Calculated properties

- ordered CdS$_{0.6}$Se$_{0.4}$ [#44], (010) face, 10.5 Å thin film: r²SCAN+D4 (remark: doubtful: it includes the strain energy of another functional's geometry) specific surface energy 0.46 J/m^2
- Sc6InAl5 [C2/m]: EV93 density of states N(E) averaged over approximately E$_F$ ± 0.4 eV 0.530 states/eV per atom
- MgC$_2$ [#136], (110) face, 8.3 Å thin film: HSE06 theoretical smallest valence-to-conduction band gap at the same k-point 3.989 eV
- Al$_7$P$_4$As$_3$ [#8], point defect Si$_{As}$ (site 1 of 3), substitution level 1/6: OFR2 theoretical largest gap near E$_F$ 1.055 eV, theoretical gap between the highest occupied and lowest unoccupied levels 0.000 eV